DFT results

DFT-PBEsol gives B2NP(11-20) (space group R3m) (8.6 Å thin film) an electron affinity of 4.66 eV.